First-principles data

Formula	System	Theory	Remark	Isotropic 115In hyperfine splitting constant of the atom bearing the most spin density, in the +2 charge state [MHz]
V_As defect in the interface region of Al2O3 on In0.5Ga0.5As(110)	IF 1, upper (110) In0.5Ga0.5As face against Al2O3, depth 3.1 Å in In0.5Ga0.5As, NN: 2 Ga, 2 In	HSE	one site in one model; this method missed its lab check	-369.4